F-43m InP containing 3.1×10²⁰ cm⁻³ of Pb_In defects (1.56% of In sites), periodic array of neutral dopants, at the undoped r2SCAN+rVV10 lattice, no spin-orbit coupling
functional: LAK on r2SCAN geometries
remark: not checked against measurements
energy shift of the top of the valence band on doping, with the cores of the host atoms lined up: -0.002 eV
band-unfolding weight of the VBM state: 100 %
Pb-projected weight of the valence-band edge: 0.3 %
VBM exchange splitting ΔEex (minority − majority): 0.012 eV

F-43m GaAs containing 6.9×10²⁰ cm⁻³ of Hf_Ga defects (3.12% of Ga sites), periodic array of neutral dopants, at the undoped r2SCAN lattice, no spin-orbit coupling
functional: r2SCAN meta-GGA
remark: not checked against measurements; dopant states pin the Fermi level, so the carrier count is an estimate
energy shift of the top of the valence band on doping, with the cores of the host atoms lined up: -0.112 eV
band-unfolding weight of the VBM state: 94 %
Hf-projected weight of the valence-band edge: 3.0 %
VBM exchange splitting ΔEex (minority − majority): 0.009 eV
energy shift of the bottom of the conduction band on doping, with the cores of the host atoms lined up: 0.036 eV
retained spectral weight at the conduction band minimum (CBM): 92 %

F-43m InSb containing 4.5×10²⁰ cm⁻³ of B_In defects (3.12% of In sites), periodic array of neutral dopants, at the undoped r2SCAN+rVV10 lattice, no spin-orbit coupling
functional: r2SCAN meta-GGA
remark: not checked against measurements; the doped cell's gap is inverted; the doped cell is a semimetal
energy shift of the top of the valence band on doping, with the cores of the host atoms lined up: -0.008 eV
band-unfolding weight of the VBM state: 96 %
B-projected weight of the valence-band edge: 0.3 %
energy shift of the bottom of the conduction band on doping, with the cores of the host atoms lined up: -0.161 eV
retained spectral weight at the conduction band minimum (CBM): 89 %
B contribution to the conduction band minimum: 2.9 %

AlSb (F-43m) with a substitutional tin concentration of 1.1×10²¹ cm⁻³ (6.25% of the aluminum sublattice), periodic array of neutral dopants, at the undoped r2SCAN+rVV10 lattice, no spin-orbit coupling
functional: LAK on r2SCAN geometries
remark: not checked against measurements; its carriers are neither clearly free nor bound
energy shift of the top of the valence band on doping, with the cores of the host atoms lined up: -0.037 eV
band-unfolding weight of the VBM state: 98 %
Sn-projected weight of the valence-band edge: 2.0 %
VBM exchange splitting ΔEex (minority − majority): 0.016 eV

7.6×10²⁰ cm⁻³ Pb-doped SiC (polytype 3C, F-43m, C-site dopant fraction 1.56%), periodic array of neutral dopants, at the undoped r2SCAN lattice, no spin-orbit coupling
functional: HSE06 on r2SCAN geometries
remark: not checked against measurements
energy shift of the top of the valence band on doping, with the cores of the host atoms lined up: -0.134 eV
band-unfolding weight of the VBM state: 85 %
Pb-projected weight of the valence-band edge: 1.0 %
energy shift of the bottom of the conduction band on doping, with the cores of the host atoms lined up: -0.032 eV
retained spectral weight at the conduction band minimum (CBM): 97 %
Pb contribution to the conduction band minimum: 2.0 %

F-43m AlSb containing 2.7×10²⁰ cm⁻³ of C_Sb defects (1.56% of Sb sites), periodic array of neutral dopants, at the undoped r2SCAN+rVV10 lattice, no spin-orbit coupling
functional: TASK on r2SCAN geometries
remark: not checked against measurements
energy shift of the top of the valence band on doping, with the cores of the host atoms lined up: 0.031 eV
band-unfolding weight of the VBM state: 98 %
C-projected weight of the valence-band edge: 0.4 %
energy shift of the bottom of the conduction band on doping, with the cores of the host atoms lined up: -0.005 eV
retained spectral weight at the conduction band minimum (CBM): 86 %
C contribution to the conduction band minimum: 2.6 %

F-43m SiGe containing 3.7×10²⁰ cm⁻³ of S_Si defects (1.56% of Si sites), ordered alloy, periodic array of neutral dopants, at the undoped r2SCAN lattice, site symmetry -43m, no spin-orbit coupling
functional: TASK on r2SCAN geometries
remark: not checked against measurements; another form is close in energy, and other methods may prefer it; its carriers are neither clearly free nor bound
energy shift of the top of the valence band on doping, with the cores of the host atoms lined up: -0.050 eV
band-unfolding weight of the VBM state: 97 %
S-projected weight of the valence-band edge: 0.8 %

In2O3 (Ia-3) doped with antimony to 4.8×10²⁰ cm⁻³ (1.56% of the indium sites), periodic array of neutral dopants, site beside 6 O, at the undoped r2SCAN lattice, no spin-orbit coupling
functional: LAK on r2SCAN geometries
remark: not checked against measurements
energy shift of the top of the valence band on doping, with the cores of the host atoms lined up: -0.017 eV
band-unfolding weight of the VBM state: 92 %
Sb-projected weight of the valence-band edge: 0.0 %
energy shift of the bottom of the conduction band on doping, with the cores of the host atoms lined up: -0.109 eV
retained spectral weight at the conduction band minimum (CBM): 97 %
Sb contribution to the conduction band minimum: 2.7 %

Hf_Ti-doped cubic SrTiO3 (Pm-3m) at 6.25% Ti-site occupancy (1.0×10^21 cm^-3), periodic array of neutral dopants, at the undoped r2SCAN lattice, no spin-orbit coupling
functional: HSE06 on r2SCAN geometries
remark: not checked against measurements; forms that distort the whole host were lower
energy shift of the top of the valence band on doping, with the cores of the host atoms lined up: -0.024 eV
band-unfolding weight of the VBM state: 100 %
Hf-projected weight of the valence-band edge: 0.0 %
energy shift of the bottom of the conduction band on doping, with the cores of the host atoms lined up: 0.046 eV
retained spectral weight at the conduction band minimum (CBM): 88 %
Hf contribution to the conduction band minimum: 0.7 %

2H-MoTe2 (P63/mmc) with Br on 6.25% of the Te sites (1.6×10²¹ cm⁻³), bulk layered crystal, periodic array of neutral dopants, at the undoped r2SCAN+rVV10 lattice, site symmetry m, no spin-orbit coupling
functional: LAK on r2SCAN+rVV10 geometries
remark: not checked against measurements; another form is close in energy, and other methods may prefer it
energy shift of the top of the valence band on doping, with the cores of the host atoms lined up: -0.073 eV
band-unfolding weight of the VBM state: 93 %
Br-projected weight of the valence-band edge: 0.5 %
VBM exchange splitting ΔEex (minority − majority): 0.064 eV

hexagonal 2H-MoTe2 (P63/mmc) with Te sites 1% occupied by As (2.6×10²⁰ dopants/cm³), bulk layered crystal, periodic array of neutral dopants, at the undoped r2SCAN+rVV10 lattice, no spin-orbit coupling
functional: TASK on r2SCAN+rVV10 geometries
remark: not checked against measurements
energy shift of the top of the valence band on doping, with the cores of the host atoms lined up: 0.066 eV
band-unfolding weight of the VBM state: 84 %
As-projected weight of the valence-band edge: 3.7 %
VBM exchange splitting ΔEex (minority − majority): 0.015 eV
energy shift of the bottom of the conduction band on doping, with the cores of the host atoms lined up: 0.014 eV
retained spectral weight at the conduction band minimum (CBM): 99 %

hexagonal GaN (P63mc) in which Sb substitutes for 1.39% of the N (dopant concentration 6.1×10²⁰ cm⁻³), periodic array of neutral dopants, at the undoped r2SCAN lattice, no spin-orbit coupling
functional: LAK on r2SCAN geometries
remark: not checked against measurements
energy shift of the top of the valence band on doping, with the cores of the host atoms lined up: -0.101 eV
band-unfolding weight of the VBM state: 83 %
Sb-projected weight of the valence-band edge: 1.5 %
energy shift of the bottom of the conduction band on doping, with the cores of the host atoms lined up: 0.027 eV
retained spectral weight at the conduction band minimum (CBM): 96 %
Sb contribution to the conduction band minimum: 0.5 %